Calculated properties

At the PBEsol level, a Pt substitutional on Cu in MgYCu4 (space group F-43m) (1 in 16) shows a DOS within ~0.4 eV of EF of 0.476 states/eV per atom.

At the HSE06 level, a Pt substitutional on Pd (next to 3 Ge and 9 Pd) in Pd25Ge9 (space group P-3) (1 in 25) shows a DOS within ~0.4 eV of EF of 0.330 states/eV per atom.

According to WC, Ti4NiCu (space group P4/mmm) has a DOS within ~0.4 eV of EF of 0.797 states/eV per atom.

According to LDA, MoReS4 (space group Pmmn) has a DOS within ~0.4 eV of EF of 0.447 states/eV per atom.

According to TM, a Zn substitutional on Pt (site 1 of 4) in Mg2ZrPt9 (space group P4/mmm) (1 in 18) has a DOS within ~0.4 eV of EF of 0.598 states/eV per atom.

According to PBEsol, the neutral F interstitial in MnO2 (space group Pnnm) (24-atom cell) has a DOS within ~0.4 eV of EF of 0.290 states/eV per atom, a near-EF spin polarization of 15.83 %, a net spin magnetic moment per cell of 0.901 μB and a largest on-site spin moment of 2.286 μB.

At the HSE06 level, a Hf substitutional on Au in L12-ordered Au3Cu (1 in 24) shows a DOS within ~0.4 eV of EF of 0.280 states/eV per atom.

According to PBEsol, a neutral vacancy on the Zn sublattice in Pd2ZnIn (space group P4/mmm) (32-atom cell) has a DOS within ~0.4 eV of EF of 0.382 states/eV per atom.